DFT results

We ran PBEsol on tetragonal PbCaHf2O6 in P4/mmm, #123 and found that its frequency of the lowest Γ-point optical mode (negative values denote imaginary frequencies) is -195.7 cm-1.